LAK on r²SCAN geometries predicts that a Zn atom (bonded to 4 O; 3.78 Å from the defect) at an O vacancy holding one H (charge +1; as H on metal; the missing O was bonded to 1 In and 2 Zn; nearest metals Zn at 1.8 Å, In at 2.2 Å, Zn at 2.3 Å, In at 2.8 Å and Ga at 3.1 Å) in a-InGaZnO4 model prepared by cooling at 270 K/ps (remark: such values missed their lab check; a learned potential made the glass; includes a lasting rearrangement of the glass) has a quadrupole coupling C_Q of ⁶⁷Zn of 32.7 MHz.